Computed values

MoN (Pnma), Rh interstitial / RPBE on r2SCAN geometries (remark: not checked against measurements; the perfect host can distort, which makes this less sure) / E<sub>sol</sub>(Rh) vs. bulk Rh: 6.93 eV
an O vacancy with added 2 H near the interface of amorphous HfO2 on amorphous Al2O3, 0.1 Å into the amorphous Al2O3 from interface 1 / r2SCAN meta-GGA (remark: one site in one model; shallow levels aren't counted; the passivant doesn't stay bonded at the defect; the defect moves or rebonds away from this site; a nearby site is lower; a lower state of another sort isn't counted; its depth differs with its charge) / stable charge state q at E<sub>F</sub> = E<sub>V</sub> (amorphous HfO<sub>2</sub>): 4 e / defect charge state with the Fermi level at the conduction band edge of amorphous HfO<sub>2</sub>: 0.00 e
amorphous InGaZnO4 with 6.9 OH per nm², N atom (in C12H33N4Zr; bonded to 2 C and Zr; one of 2 alike) of reacted Zr(NEtMe)4 (turned into C12H33N4Zr (with H from the slab, on Ga and O)), coverage 0.43 per nm² / r2SCAN ΔSCF on r2SCAN+rVV10 geometries (remark: not checked against measurements; one small patch, and a learned potential made the glass; the surface is metastable, as it has a lower form; other products may be lower) / N 1s binding energy minus that of N bonded to 2 C and Zr in gas-phase Zr(NEtMe)4: -0.81 eV / initial-state part of the N 1s shift (relative to N bonded to 2 C and Zr in gaseous Zr(NEtMe)4): 0.00 eV / final-state (screening) part of the N 1s shift (relative to N bonded to 2 C and Zr in gaseous Zr(NEtMe)4): -0.81 eV
gas-phase dissociative electron attachment e⁻ + CoCp(CO)(OH2) → CoCp(CO)⁻ + H2O / B2GP-PLYP-D3(BJ)//ωB97X-D3(BJ) (remark: not checked against measurements; a ground state's spin is unsure; spin-contaminated) / E<sub>th</sub> (thermochemical, 0 K): -0.67 eV
α-quartz SiO<sub>2</sub>(0001), 9.7 geminal silanols/nm², after OH → F exchange of 6.3 per nm², one impact of a neutral 25 eV Ar atom, normal incidence, on a line 0.42 Å from F at the top and 1.70 Å from H 0.1 Å below the top, slab at 0 K, depth measured down from the highest host atom, negative above it / r2SCAN molecular dynamics (remark: one trajectory, not a mean) / instantaneous separation r between the projectile and its nearest neighbour at 1.2 fs: 3.25 Å / instantaneous separation r between the projectile and its nearest neighbour at 7.1 fs: 2.60 Å / instantaneous separation r between the projectile and its nearest neighbour at 13 fs: 1.99 Å / instantaneous separation r between the projectile and its nearest neighbour at 20.4 fs: 1.57 Å / instantaneous separation r between the projectile and its nearest neighbour at 34 fs: 1.96 Å / instantaneous separation r between the projectile and its nearest neighbour at 50.2 fs: 2.12 Å
Mo(N(CH3)2)4 adsorbed on Mo(321) precovered with 3.0 N(CH3)2 per nm², lateral cell area: 1.67 nm² / optB88-vdW//rev-vdW-DF2 (remark: a rough estimate, and no saddle) / energy barrier for the molecule to penetrate the adlayer, relative to the gas phase: 0.91 eV
perovskite SrTiO<sub>3</sub> with 4 Sr replaced by Ba and 4 Ti by Hf in a supercell of 8 formula units, one SQS, stress-free, space group Cc, pseudocubic axes a ≤ b ≤ c, single domain at 0 K and fixed strain / DFT-LDA (remark: the same calculation in r2SCAN+rVV10 missed its lab check; the cell is polar, so this may be a frozen ferroelectric's response; omits the quantum motion that keeps real SrTiO3 non-polar) / smallest eigenvalue of the static dielectric tensor: 46.5 / intermediate principal static relative permittivity: 48.9 / ε<sub>static</sub> (largest eigenvalue): 65.6
4H-SiC, complex formed by a Mg substitutional on Si and a C vacancy defect, 4H polytype, charge state 0, point group Cs / PBEsol at r2SCAN's lattice / average Mg–C bond length over 3 bonds to the defect Mg: 2.090 Å
V_O near the amorphous-Al<sub>2</sub>O<sub>3</sub>/ZnO(11-20) interface, 0.6 Å into the ZnO from interface 2, at a site bonded to 1 Al + 3 Zn, Fermi level at the VBM of ZnO, against O2 molecules / r2SCAN meta-GGA (remark: one site in one model; not checked against measurements) / formation energy (q = +2): 1.35 eV / formation energy (q = +1): 3.06 eV / formation energy (q = 0): 4.37 eV
MgO, complex formed by a Li substitutional on Mg and a H interstitial, charge -1, spin 1/2, about C3v symmetry, nucleus: O with 1 H at 1.90 Å and 5 Mg at 1.98 to 2.14 Å, 1.9 Å from the atom with the most spin, mean of 3 alike / PBEsol on HSE06 geometries (remark: this charge is never the stable one) / ¹⁷O hyperfine coupling (A<sub>xx</sub> + A<sub>yy</sub> + A<sub>zz</sub>)/3: -104 MHz / electron–nuclear dipolar coupling constant T for ¹⁷O (A∥ = A<sub>iso</sub> + 2T): -20.9 MHz / electric quadrupole interaction constant eQV_zz/h of O-17: 0.58 MHz / Voronoi spin population of the atom: 0.131 electrons
Co2Si (Pnma), antisite disorder, long-range order parameter 0.51, where 1 is ordered and 0 random, begun with parallel moments, atoms at rest, averaged over directions / PBEsol + Kubo-Greenwood (remark: not checked against measurements; may be somewhat high, as the method gives the perfect crystal a resistivity too; unreliable and perhaps mostly an artifact, as the method gives even the perfect crystal a sizable resistivity; the host has few or slow carriers, so it may be off severalfold; any ferromagnetism of this host is weak, and may not be real; a cell changed shape, which a film might not allow) / residual electrical resistivity of the up-spin subband alone (initial moments taken as spin up): 230 μΩ cm / residual electrical resistivity of the down-spin subband alone (initial moments taken as spin up): 310 μΩ cm
the reaction Al(CH3)2Cl* → Al(CH3)Cl* + CH3* on Al/Ir-terminated IrAl(110) precovered with 3.9 Al per nm², 1.02 nm² cell / r2SCAN+rVV10//rev-vdW-DF2 (remark: the same calculation in rev-vdW-DF2 missed its lab check on clean surfaces' barriers; it may split as it lands; the saddle is mainly another motion than the bond's breaking; further bonds break past the saddle) / activation barrier relative to the adsorbed reactant: 0.53 eV
Si0.5Ge0.5(100)-(2×1), with one Cl on each dimer atom, etch step (*Ge)SiCl3 + H(g) → *Ge• + SiHCl3(g) (H• breaking the last Si-Ge back bond, from the Si side; once the site has reacted with 2 Cl2), at a site with one Si that starts bonded to Cl at 2.07, Cl at 2.07, Cl at 2.08, Cl at 2.69 and Ge at 2.55 Å, whose 2.55 Å bond breaks, 1.22 nm² cell / r2SCAN+rVV10 (remark: includes the strain of a crowded layer; one random arrangement of the alloy) / ΔZPE_ads (before reaction): 0.02 eV
the reaction (CH3)2NNH2* → N(CH3)2* + NH2* on Ir(111) precovered with 2.9 CH2CHCH2 per nm², 1.03 nm² cell / harmonic transition-state theory on RPBE//rev-vdW-DF2 (remark: the layer rearranges into a higher form than its reference, and a lower one may exist; any barrier to entering the layer is left out; may be too fast, as any rise to the separated fragments isn't counted) / decadic logarithm of the reactive sticking coefficient at 300 °C in the absence of blocking by the layer: -16.8
HfZrO4 (Pc), Cr on Hf's site, net spin 2 μB at charge 0 and 3 μB at charge -1 / r2SCAN meta-GGA (remark: this method missed its lab check) / E(0/-) - E<sub>VBM</sub>: 1.32 eV / E<sub>CBM</sub> - E(0/-): 3.15 eV
the reaction Rh(Cp)* → Rh(cyclo[CCHCHCHCH])* + H* on Al/Rh-terminated RhAl(110) precovered with 4.9 AlCl per nm², 1.01 nm² cell / harmonic transition-state theory on optB88-vdW//rev-vdW-DF2 (remark: the same calculation in rev-vdW-DF2 missed its lab check on clean surfaces' barriers; an adsorbed state may be short-lived) / log10 k<sub>f</sub>(200 °C) in s⁻¹: -3.0 / log10 k<sub>f</sub>(300 °C) in s⁻¹: -0.2 / log10 k<sub>f</sub>(400 °C) in s⁻¹: 1.8 / log10 k<sub>b</sub> (s⁻¹ per site, unit coverages) at 300 °C: 7.6
h-BN, complex formed by a Be substitutional on B and a N vacancy defect, at the measured lattice, charge -1, spin 1/2, about C2v symmetry, nucleus: N with 3 B at 1.43 to 1.47 Å, 1.47 Å from the atom with the most spin, mean of 2 alike / r2SCAN on HSE06 geometries / quadrupolar coupling constant C<sub>Q</sub> for nitrogen-14: 0.49 MHz / Voronoi spin population of the atom: 0.003 electrons
m-ZrO<sub>2</sub>, As substitutional on O, O site with Zr coordination number 4 and average bond distance 2.21 Å, supercell moment 0 μB for charge +5, 1 μB for charge +4, metastable atomic arrangement for charge +5 / DD-r2SCAN (remark: it has rearranged away from the named sites; one charge is never the lowest (negative U); an unsure charge correction; the carrier changes its orbital on the way; such barriers missed their lab check, and real ones can be far lower) / Marcus barrier for electron capture in charge state +5: 0.31 eV
zinc-blende AlP (F-43m), Ru on Al's site, charge +1, no free-carrier scattering, 1e20 defects/cm³, 300 K, relaxation-time approximation / PBEsol (partly with r2SCAN force constants) + T-matrix and Boltzmann transport (remark: the same calculation in r2SCAN missed its lab check on dopants that give free carriers; the defect's scattering is probably a little low) / ν at 50% cumulative κ<sub>L</sub>: 2.1 THz / MFP at the 50% point of the phonon thermal conductivity accumulation function: 190 nm
the gas-phase dissociative electron attachment e⁻ + ScCl2(OiPr) → ScCl2 + OiPr⁻ / CCSD(T)//ωB97X-D3(BJ) (remark: not checked against measurements) / E<sub>th</sub> (thermochemical, 0 K): 3.80 eV
Nb (Im-3m), (112)[11-1] shear loading, all other σ<sub>ij</sub> = 0 / r2SCAN meta-GGA (remark: the structure may change to another form before the highest stress) / shear stress based on instantaneous area at a shear strain γ of 4.4%: 1.09 GPa / shear stress based on instantaneous area at a shear strain γ of 5.2%: 1.41 GPa / shear stress based on instantaneous area at a shear strain γ of 6.1%: 1.70 GPa / shear stress based on instantaneous area at a shear strain γ of 7%: 1.72 GPa / shear stress based on instantaneous area at a shear strain γ of 7.9%: 2.15 GPa / shear stress based on instantaneous area at a shear strain γ of 8.3%: 2.31 GPa
gaseous Zn(iPr)2, name: diisopropylzinc / G0W0@ωB97X-D3(BJ)//ωB97X-D3(BJ) / binding energy of occupied level 1 counted down from the HOMO, degenerate levels counted once: 8.3 eV
θ-Al2O3 (C2/m), Si on Al's site next to Si on Al's site, charge +1, spin 1/2, on the Al site with 4 O at a mean 1.77 Å and the Al site with 4 O at a mean 1.77 Å, about Cs symmetry, nucleus: O with 1 Si at 1.67 Å and 2 Al at 1.92 Å, 1.67 Å from the atom with the most spin, mean of 2 alike / r2SCAN on HSE06 geometries (remark: this charge is never the stable one; the sign means little, as η is near 1) / electric quadrupole interaction constant eQV_zz/h of O-17: -3.78 MHz
the reaction Al(CH3)2Cl* → Al(CH3)Cl* + CH3* on Al-terminated Al3Ti(110) precovered with 6.4 I per nm², 1.4 nm² cell / r2SCAN+rVV10//rev-vdW-DF2 (remark: the same calculation in rev-vdW-DF2 missed its lab check on clean surfaces' barriers; the layer has a lower arrangement that the search missed; the barrier may be too high, as the path starts above the reactants' lowest state; the surface itself rearranges; counts from the reactant's rearranged layer; the top may be too high, as its layer is in a higher form than the reactant's; DFT didn't follow the whole path) / TS energy vs. gas-phase reactant: 1.30 eV
amorphous In-Ga-Zn-O (In:Ga:Zn = 1:2:1), Ga atom (with a share of the trapped electrons; neighbours O at 1.89, 1.94 and 1.95 Å; nearest metal In at 2.81 Å; 1.81 Å from the defect) at an O vacancy with one H 3.9 Å away (charge -1; as H on metal; the missing O was bonded to 1 In, 2 Ga and 1 Zn; the metals nearest to the vacant site are Ga at 1.8 Å, In at 2.0 Å, In at 2.2 Å, Zn at 2.5 Å and In at 3.2 Å) / r2SCAN ΔSCF (remark: not checked against measurements; a learned potential made the glass; the structure isn't a minimum in HSE06; metals trap two of the electrons, and in HSE06 such forms are almost never as stable as charge +1; without the cell's charged background, about 0.2 eV higher per unit of positive charge) / Ga 2p core-level binding energy shift relative to the Ga average in the defect-free film: -0.81 eV
polar orthorhombic ZrO<sub>2</sub> whose cation sites are 6.25% Al and 3.12% Si, with 1.56% of the O sites vacant to compensate, unstressed, one Zr<sub>29</sub>Al<sub>2</sub>SiO<sub>63</sub> SQS, uniform polarization inversion, polar → tetragonal → reversed polar / r2SCAN+rVV10 (remark: not checked against measurements; the polar phase is strongly distorted; the reversed state isn't stable) / activation energy to reach the tetragonal phase: 3.2 meV per formula unit
amorphous oxide of In and Ga in the atomic ratio 1:2, Ga atom (neighbours O at 1.85, 1.85 and 1.89 Å; H at 1.55 Å; nearest metal Ga at 3.00 Å; 1.55 Å from the defect) at interstitial H (charge -1; as H on metal; nearest metals Ga at 1.5 Å, In at 2.7 Å, Ga at 2.8 Å, Ga at 3.5 Å and Ga at 3.6 Å) / r2SCAN ΔSCF (remark: not checked against measurements; a learned potential made the glass; usually not the lowest form at this charge; includes a lasting rearrangement of the glass; without the cell's charged background, about 0.2 eV higher per unit of positive charge) / Ga 2p core-level binding energy shift relative to the Ga average in the defect-free film: -0.44 eV
amorphous oxide of In and Ga in the atomic ratio 2:1, O atom (bonded to 1 In and 2 Ga at 1.82 to 2.06 Å), quenched structure 6, no defects / r2SCAN with semicore states (remark: such values missed their lab check; a learned potential made the glass) / C_Q(¹⁷O): 4.95 MHz
amorphous In-Ga-Zn-O (In:Ga:Zn = 1:4:1), O atom (bonded to 2 In and 2 Ga; 3.54 Å from the defect) at an O vacancy (charge +2; the missing O was bonded to 3 Ga; nearest metals Ga at 2.4 Å, Ga at 2.8 Å, Ga at 2.9 Å, Ga at 3.2 Å and Ga at 3.3 Å) / r2SCAN meta-GGA (remark: such values missed their lab check; a learned potential made the glass; includes a lasting rearrangement of the glass) / C_Q(¹⁷O): 3.34 MHz / η<sub>Q</sub>: 0.88
zircon-type HfSiO<sub>4</sub>, complex formed by a La substitutional on Hf and a H interstitial, charge +1, spin 1/2, about C1 symmetry, nucleus: O with 1 Si at 1.66 Å and 2 Hf at 2.19 to 2.30 Å, 2.24 Å from the atom with the most spin / DD-PBE0 on HSE06 geometries (remark: the defect's images may have set the spin's place; the sign means little, as η is near 1) / electric quadrupole interaction constant eQV_zz/h of O-17: 4.32 MHz
bixbyite In2O3 (Ia-3), Te on O's site, net spin 1 μB at charge +5 and 0 μB at charge +4 / r2SCAN meta-GGA (remark: one charge is never the lowest (negative U); it has rearranged away from the named sites; an unsure charge correction; one charge would lose its carrier to a band; the host also self-traps holes; such barriers missed their lab check, and real ones can be far lower) / ΔE<sub>b</sub> for hole capture, q = +4 (classical, from potential energy curves along the configuration coordinate): 0.26 eV / hole capture barrier from Marcus theory (initial charge state +4): 0.26 eV
otherwise clean InSb(110) surface, reaction H* + H* → H2(g) (recombinative desorption) at two bonded surface atoms (In-H and Sb-H), lateral cell area of 1.80 nm² / RPBE//r2SCAN+rVV10 (remark: r2SCAN+rVV10 missed its lab check on barriers) / activation barrier: 1.02 eV / ΔE‡_rev (adsorbed products): 1.56 eV